DFT results

Formula & Space group & System & Functional & Calculated band gap [eV] & measured \\
\hline
Li3Te4TaO12 & P1 & - & HSE06 hybrid DFT & 4.23 & - \\
Ru$_2$Pt & P-3m1 & - & RPBE & 0.00 & - \\
VNb$_2$WC$_4$ & Pmm2 & - & revPBE & 0.00 & - \\
CaZn5O6 & P3m1 & - & revPBE+D3(BJ) & 0.95 & - \\
PbZnS$_2$ & P-6m2 & - & HSE06 hybrid DFT & 1.67 & - \\
CaTiO$_3$ & R3m & - & DFT (PBEsol) & 2.36 & CaTiO3 (Pnma): band gap = 3.6 eV (approximate) \\
GeSb$_2$Se$_2$Te$_2$ & I-4m2 & at 1 GPa & r2SCAN+rVV10 & 0.00 & - \\
SnGeSi$_4$ & P-1 & -0.5% uniaxial strain along [010] & r2SCAN meta-GGA & 0.66 & - \\